DFT results

Q: What does PBEsol + non-self-consistent spin-orbit coupling on rescaled r²SCAN geometries give for a free-standing 0.8 nm thick (10-10) film of Pd2Al3 [P-3m1] (7 atomic layers, both faces Al-terminated, 300 K, current along [0001]) (remark: not checked against measurements)?
A: The ballistic conductance per width (Fermi level shifted by -0.2 eV) is 3.33 G₀/nm, the ballistic conductance per width (Fermi level shifted by -0.1 eV) is 3.35 G₀/nm, the ballistic conductance per width (Fermi level shifted by +0.1 eV) is 3.13 G₀/nm and the ballistic conductance per width (Fermi level shifted by +0.2 eV) is 3.40 G₀/nm.

Task: estimate the PBEsol + non-self-consistent spin-orbit coupling on rescaled r²SCAN geometries result for a free-standing (10-11) nanofilm (thickness 1.05 nm) of Re [P63/mmc, #194] (10 atomic layers thick, both Re surface layers 0.35 Å above the subsurface layer as cut, current in the [1-210] direction at 300 K) (remark: not checked against measurements).
Answer: ballistic conductance per width 12.6 G₀/nm, ballistic conductance per cross-sectional area 0.927 ×10¹⁵ S/m², ratio to the bulk's ballistic conductance per area 0.953 and ratio to the bulk's conductivity (at the same constant relaxation time) 0.750

Task: estimate the r²SCAN result for a free-standing (100) nanofilm (thickness 1.1 nm) of Al2Cu [I4/mcm, #140] (ordered nitrogen adsorption at 3.5 atoms/nm² on the upper face of a slab of 11 atomic planes, each side ending in Al initially 1.09 Å from the Al plane beneath, conduction along [001] at 300 K) (remark: not checked against measurements; partly reconstructed from the ideal cut).
Answer: ballistic conductance per width 8.53 G₀/nm, ballistic conductance per cross-sectional area 0.601 ×10¹⁵ S/m², ratio to the bulk's ballistic conductance per area 0.539, ratio to the bulk's conductivity (at the same constant relaxation time) 0.280 and ratio to the clean film's ballistic conductance (along the same crystal direction) 0.641

Q: What does PBEsol on rescaled r²SCAN geometries give for a free-standing (010) nanofilm (thickness 0.77 nm) of RhSi [Pnma, #62] (5-layer slab at 300 K, current in the [100] direction) (remark: not checked against measurements; functionals differ widely on its moments)?
A: The ballistic conductance per width is 3.21 G₀/nm, the ballistic conductance per cross-sectional area is 0.324 ×10¹⁵ S/m², the ratio to the bulk's ballistic conductance per area is 2.71 and the ratio to the bulk's conductivity (at the same constant relaxation time) is 3.66.

Task: estimate the PBEsol on rescaled r²SCAN geometries result for a free-standing (0001) nanofilm (thickness 3.02 nm) of MoP [P-6m2, #187] (19 atomic layers thick, Mo-terminated top and bottom, top side covered with 5.5 ordered O adatoms per nm², current in the [1-100] direction at 300 K) (remark: not checked against measurements).
Answer: ballistic conductance per width 22.3 G₀/nm, ballistic conductance per cross-sectional area 0.577 ×10¹⁵ S/m², ratio to the bulk's ballistic conductance per area 0.931, ratio to the bulk's conductivity (at the same constant relaxation time) 0.655 and ratio to the clean film's ballistic conductance (along the same crystal direction) 0.919

Task: estimate the PBEsol + non-self-consistent spin-orbit coupling on rescaled r²SCAN geometries result for a free-standing (100) nanofilm (thickness 2.2 nm) of TaN [Fm-3m, #225] (10-layer slab at 300 K, current in the [001] direction) (remark: not checked against measurements).
Answer: ballistic conductance per width 26.8 G₀/nm, ballistic conductance per cross-sectional area 0.950 ×10¹⁵ S/m², ratio to the bulk's ballistic conductance per area 0.673 and ratio to the bulk's conductivity (at the same constant relaxation time) 0.489

Task: estimate the r²SCAN result for a free-standing (11-20) nanofilm (thickness 0.41 nm) of Al3Cu2 [P-3m1, #164] (2-layer slab at 300 K, current in the [0001] direction) (remark: not checked against measurements).
Answer: ballistic conductance per width 3.60 G₀/nm, ballistic conductance per cross-sectional area 0.681 ×10¹⁵ S/m², ratio to the bulk's ballistic conductance per area 1.28 and ratio to the bulk's conductivity (at the same constant relaxation time) 1.19

Q: What does r²SCAN give for a free-standing (110) nanofilm (thickness 1.25 nm) of Al2Pt [Fm-3m, #225] (6-layer slab at 300 K, current in the [001] direction) (remark: not checked against measurements)?
A: The ballistic conductance per width (Fermi level shifted by -0.2 eV) is 13.1 G₀/nm, the ballistic conductance per width (Fermi level shifted by -0.1 eV) is 13.0 G₀/nm, the ballistic conductance per width (Fermi level shifted by +0.1 eV) is 11.5 G₀/nm and the ballistic conductance per width (Fermi level shifted by +0.2 eV) is 10.7 G₀/nm.

Task: estimate the RPBE on rescaled r²SCAN geometries result for a free-standing (001) nanofilm (thickness 1.14 nm) of TaP [I41md, #109] (asymmetric slab of 8 atomic layers, ordered N adlayer (9 atoms/nm²) on the Ta-terminated top surface, 300 K, transport along the higher-conductivity in-plane <100> direction) (remark: not checked against measurements).
Answer: ballistic conductance per width 5.84 G₀/nm, ballistic conductance per cross-sectional area 0.394 ×10¹⁵ S/m², ratio to the bulk's ballistic conductance per area 7.81 and ratio to the bulk's conductivity (at the same constant relaxation time) 6.11

Q: What does r²SCAN give for a free-standing (100) nanofilm (thickness 0.46 nm) of AlNb3 [Pm-3n, #223] (thickness: 3 atomic layers, termination: Al/Nb on each face, T = 300 K, J ∥ more conductive in-plane <100> axis) (remark: not checked against measurements; magnetic here, unlike the bulk, perhaps spuriously; functionals differ widely on its moments)?
A: The ballistic conductance per width (Fermi level shifted by -0.2 eV) is 3.01 G₀/nm, the ballistic conductance per width (Fermi level shifted by -0.1 eV) is 3.14 G₀/nm, the ballistic conductance per width (Fermi level shifted by +0.1 eV) is 3.74 G₀/nm and the ballistic conductance per width (Fermi level shifted by +0.2 eV) is 3.95 G₀/nm.

Task: estimate the PBEsol on rescaled r²SCAN geometries result for a free-standing 4.91 nm thick (110) film of Mo [Im-3m] (22 atomic layers, 300 K, current along [001]) (remark: not checked against measurements).
Answer: ballistic conductance per width (Fermi level shifted by -0.2 eV) 78.3 G₀/nm, ballistic conductance per width (Fermi level shifted by -0.1 eV) 78.7 G₀/nm, ballistic conductance per width (Fermi level shifted by +0.1 eV) 84.2 G₀/nm and ballistic conductance per width (Fermi level shifted by +0.2 eV) 92.0 G₀/nm

Task: estimate the r²SCAN result for a free-standing (111) nanofilm (thickness 2.31 nm) of AlTi [P4/mmm, #123] (slab of 10 atomic layers, T = 300 K, current in the [1-10] direction, Miller indices based on the 4-atom cell) (remark: not checked against measurements; a lower magnetic state may have been missed; magnetic here, unlike the bulk, perhaps spuriously; functionals differ widely on its moments).
Answer: ballistic conductance per width (Fermi level shifted by -0.2 eV) 15.6 G₀/nm, ballistic conductance per width (Fermi level shifted by -0.1 eV) 16.8 G₀/nm, ballistic conductance per width (Fermi level shifted by +0.1 eV) 14.8 G₀/nm and ballistic conductance per width (Fermi level shifted by +0.2 eV) 14.3 G₀/nm